[r2SCAN+rVV10] Al(111) (clean surface), surface Al atom (bonded to H and 6 Al; 0.3 Å above the adsorbate-free surface's top heavy atom) beside the adsorbed product of the step SiH3* → SiH2* + H* (earlier: SiH4 dissociates at its bond to H), coverage 0.91 per nm² (remark: the product may have lower forms): bond length Al-H = 1.62 Å, shortest bond length Al-Al = 2.82 Å, longest bond length Al-Al = 2.86 Å